tetragonal ordered Sr$_{0.5}$Ca$_{0.5}$Te$_{2}$ in P4/nbm / hybrid DFT (HSE06) / theoretical direct gap E$_{g}$^dir 1.72 eV / theoretical energy gap including spin-orbit interaction 0.69 eV / theoretical spin-orbit-corrected direct band-gap energy 1.66 eV
rhombohedral Sc$_{2}$Mg$_{2}$Au$_{3}$ in R$\bar{3}$m / DFT (r2SCAN) (remark: metallic, and in good metals electrons carry most of the heat) / Pugh's ductility index (B/G) 2.54 / P-wave velocity V$_{P}$ 3.74 km/s / transverse wave speed c$_{T}$ 1.90 km/s / Debye sound velocity v$_{D}$ 2.13 km/s / Debye temperature 232 K / minimal lattice thermal conductivity (k$_{min}$) 0.56 W/mK
tetragonal SrCaFeO$_{4}$ in I4mm / r²SCAN+U / colour parameter L* 48 / CIE 1976 a* coordinate 0.00 / colour coordinate b* -15 / C*$_{ab}$ 15
trigonal Ta$_{3}$Se$_{2}$S$_{4}$ in P3m1 / hybrid DFT (HSE06) / theoretical energy gap 0.00 eV
TmCo3B2 in No. 191 / DFT (r2SCAN) / mean Bader charge on thulium atoms 1.56 e / mean Bader charge on cobalt atoms -0.21 e / mean Bader charge on boron atoms -0.47 e
tetragonal NiZn$_{3}$ in I4/mmm / DFT (r2SCAN) / imaginary dielectric function ε$_{2}$ (interband only) at 0.5 eV 68 / imaginary dielectric function ε$_{2}$ (interband only) at 0.75 eV 18 / imaginary dielectric function ε$_{2}$ (interband only) at 1 eV 7.8 / imaginary dielectric function ε$_{2}$ (interband only) at 1.25 eV 6.4 / imaginary dielectric function ε$_{2}$ (interband only) at 1.5 eV 8.6 / imaginary dielectric function ε$_{2}$ (interband only) at 2 eV 16
Cu13Ge3MoS16 in P-43n / DFT (r2SCAN) / mean Bader charge on copper atoms 0.56 e / mean Bader charge on germanium atoms 1.35 e / mean Bader charge on molybdenum atoms 1.30 e / mean Bader charge on sulfur atoms -0.79 e
NiSc2TiO6 in R3 / r²SCAN+U / first-neighbor distance r(Ti–O) 1.90 Å / first-neighbor distance r(Sc–O) 2.03 Å / first-neighbor distance r(Ni–O) 2.04 Å